First-principles data

Task: estimate the r2SCAN result for an O atom (bonded to 2 In and 1 Zn; 3.64 Å from the defect) at interstitial H (charge +1; as a hydroxyl; nearest metals Ga at 2.3 Å, Zn at 2.5 Å, In at 2.6 Å, Ga at 2.8 Å and Zn at 3.4 Å) in low-density amorphous structure of InGaZnO4 at 5.24 grams per cubic centimetre (remark: not checked against measurements; a learned potential made the glass; includes a lasting rearrangement of the glass; without the cell's charged background, about 0.2 eV higher per unit of positive charge; with the core hole its sign may differ).
Answer: O 1s BE shift (initial state only) vs. mean O BE of the defect-free film -0.45 eV and O 1s binding energy shift in the initial-state approximation, relative to the same atom without the defect 0.11 eV